[transition-state theory on r²SCAN+rVV10] a single Co adatom on two layers of pseudomorphic Nb on Ta(110) (remark: not checked against measurements; functionals disagree on its spin; the added element's arrangement is assumed): single-path hopping rate in the most favorable direction at 25 °C = 8.1e+06 s⁻¹, single-path hopping rate in the most favorable direction at 100 °C = 9.5e+07 s⁻¹, single-path hopping rate in the most favorable direction at 250 °C = 1.6e+09 s⁻¹, single-path hopping rate in the most favorable direction at 400 °C = 7.6e+09 s⁻¹
[r²SCAN+rVV10] Pca2₁ Hf0.5Zr0.5O2 with 3.12% Zn on cation sites, compensated by vacancies on 1.56% of O sites, (111)-oriented film at 0% biaxial strain, single Zr16Hf15ZnO63 special quasirandom structure, lowest unconstrained polarization-switching path found for 32 formula units: transition-state cell volume normalised by the number of cation sites = 33.52 Å^3, calculated band gap (at the transition state) = 4.37 eV
[HSE06] diamond (C), Sr_C center, charge state +1, 3 unpaired electrons (remark: from a small supercell, whose images affect the defect strongly): on-site force constant of Sr along the softest direction = 25.3 eV/Å², middle eigenvalue of the on-site force-constant matrix of Sr = 34.3 eV/Å², on-site force constant of Sr along the stiffest direction = 34.9 eV/Å²
[r²SCAN] interstitial O at the (101) twin boundary in MnP-type NiSi, one solute atom per 1.01 nm² (remark: not checked against measurements): segregation energy from its most stable form, which pushes one Ni off its site into an interstice, in bulk NiSi (negative if bound) (most stable site) = -1.94 eV
[r²SCAN] amorphous InGaZnO4 (cooled at 270 K/ps), O atom (bonded to 1 In and 2 Ga; 2.65 Å from the defect) at interstitial H (charge +1; as a hydroxyl; nearest metals Zn at 2.3 Å, Zn at 2.5 Å, Ga at 2.7 Å, Ga at 3.0 Å and In at 3.0 Å) (remark: not checked against measurements; a learned potential made the glass; without the cell's charged background, about 0.2 eV higher per unit of positive charge; with the core hole its sign may differ): initial-state oxygen 1s core-electron binding energy minus its mean value in the film without defects = -0.01 eV, O 1s BE shift (initial state only, same atom, defective minus pristine) = 0.07 eV
[rev-vdW-DF2] reaction TaF* → Ta* + F* on Si-terminated TaSi2(10-12) precovered with 2.6 SiCl per nm², slab cell with a surface area of 1.53 nm²: dTS(Ta-F), breaking bond = 2.66 Å, ν_imag of the transition state (magnitude, slab frozen) = 97 cm⁻¹, net charge on the adsorbate at the saddle point (Bader partitioning) = -0.11 e, ZPE correction to the forward barrier = -0.01 eV
[GGA-PBEsol] grain boundary diffusion of C along the Σ5 (310)[001] symmetric tilt grain boundary in fcc Au (remark: the same calculation in r2SCAN missed its lab check): activation enthalpy of diffusion in the [001] direction, including any defect formation enthalpy = 0.47 eV, activation enthalpy of diffusion in the [1-30] direction, including any defect formation enthalpy = 0.62 eV, activation energy in the easiest direction minus the bulk value = -0.05 eV, segregation-corrected activation energy difference, Qgb + E_seg − Q_bulk (easiest direction) = -1.07 eV
[DD-PBE0 on HSE06 geometries] alpha-Al2O3, nearest-neighbor Y_Al–O_i pair, charge -1, spin 1/2, about C1 symmetry, nucleus: Al with 6 O at 1.84 to 2.02 Å, 1.84 Å from the atom with the most spin (remark: this charge is never the stable one; the isotropic part lacks core polarization): ²⁷Al isotropic hyperfine coupling constant = -19.2 MHz, axial part b of the aluminum-27 hyperfine interaction (A∥ = A_iso + 2b) = 1.00 MHz